Simulation summary

[r²SCAN] interstitial oxygen near the interface between amorphous HfO₂ and the underlying amorphous In₂O₃, in In₂O₃ (amorphous), d = 1.0 Å from interface 1, bonded neighbours 1 Hf + 2 In and 2 Hf + 2 In in charge states +2 and -2, respectively (remark: one site in one model; a metastable level in HSE06; the glass itself may hold the carrier; the defect moves or rebonds away from this site; not converged with the cell's size; the same calculation in HSE06 missed its lab check): ε(+2/+1) − E_VBM, a-In₂O₃ = 0.78 eV, ε(+1/0) − E_VBM, a-In₂O₃ = 0.10 eV